DFT results

Compound & Symmetry & Case & Method & Remark & Surface energy per unit area [J/m²] \\
\hline
UTaC2(010) & Pnma & - & r2SCAN meta-GGA & - & 2.6 \\
Ta2RuOs(221) & Fm-3m & - & r2SCAN+rVV10 & - & 2.8 \\
MgCuZn(001) & Imma & - & r2SCAN meta-GGA & - & 1.4 \\
Ba5Sn2O9(001) & C2/m & same facet, different termination & r2SCAN meta-GGA & may be polar & 0.8 \\
Li3CaMgPN4(101) & P2_1/m & - & r2SCAN meta-GGA & - & 1.1 \\
LiCe2AlV4O16(001) & C2/m & - & r2SCAN meta-GGA & may be polar & 0.6 \\
BaW4Al2B4(001) & I-42m & - & r2SCAN meta-GGA & - & 0.2 \\
TbNi2P(101) & Pnma & ISPIN = 1 & r2SCAN meta-GGA & - & 1.4 \\
CuAl3PN5(102) & P2_1 & - & r2SCAN meta-GGA & - & 1.9 \\
Ca2BiNbO6(0001) & R3 & - & r2SCAN meta-GGA & - & 1.0 \\
Ca2GaPN4(110) & I-4 & - & r2SCAN meta-GGA & may be polar & 1.6 \\
Al2Te3(11-2) & Cc & - & r2SCAN+rVV10 & - & 0.5 \\
CuGaSi2O6 & C2/c & (11-1) surface & r2SCAN meta-GGA & - & 1.0 \\
ordered GeTe0.5Se0.5(10-14) & R3m & - & r2SCAN+rVV10 & - & 0.3 \\
Si2ON2 & Imm2 & (501) surface & r2SCAN meta-GGA & - & 2.5 \\
Ba3Sc4O9 & R-3 & (02-27) surface & r2SCAN+rVV10 & perhaps lowered by a distortion & 1.3 \\
CaPtBi & F-43m & (100) surface & r2SCAN+rVV10 & - & 1.0 \\
YInP2(01-11) & P3m1 & - & r2SCAN+rVV10 & - & 0.8 \\
Sr2Ag5Zn5(011) & Pmmm & - & r2SCAN meta-GGA & - & 0.8 \\
NaLaSb2O7(010) & Imma & - & r2SCAN meta-GGA & - & 1.4 \\
HfZrOs4Si2(100) & P4/mmm & - & r2SCAN meta-GGA & may be polar & 2.3 \\
BiMg16Sb7N24(10-1) & Pm & - & r2SCAN meta-GGA & - & 1.5 \\
Sr2PaN3(010) & Fddd & - & r2SCAN+rVV10 & - & 0.9 \\
TaNi4Be(114) & I4/mmm & ISPIN = 1 & r2SCAN meta-GGA & - & 2.6 \\
A15 Nb3Ge(321) & - & - & r2SCAN+rVV10 & - & 2.4 \\
Bi4Si3Se12 & I-43d & (411) surface & r2SCAN meta-GGA & - & 0.1 \\
ordered Sn0.0625Ge0.5625Si0.375(100) & F-43m & - & r2SCAN meta-GGA & may be polar & 1.2 \\
La2O2(O2) & P3121 & (01-12) surface & r2SCAN meta-GGA & - & 0.9 \\
TiCo6Ge6 & P6/mmm & (11-22) surface & r2SCAN meta-GGA & - & 1.6 \\
Y2ZrN3(10-12) & P6_3/mmc & - & r2SCAN meta-GGA & - & 1.8 \\
LaPd3S4(110) & Pm-3n & - & DFT-LDA & - & 1.0 \\
HfTi2O(001) & Cmmm & - & r2SCAN meta-GGA & - & 2.5 \\